Calculated properties

Sc4Pd2Ag in R-3m
functional: PET-OMat-S (machine-learned potential)
incompressibility: 80 GPa

FeCo2Pt in P4mm
functional: PET-OMat-S (machine-learned potential)
incompressibility: 182 GPa

Cs2AgCoI6 in P-3m1
functional: SevenNet-l3i5+D3(BJ) (machine-learned potential)
incompressibility: 13 GPa

Ga5AlP4Sb2 in Cm
functional: PET-MAD-S 1.6 (machine-learned potential)
incompressibility: 66 GPa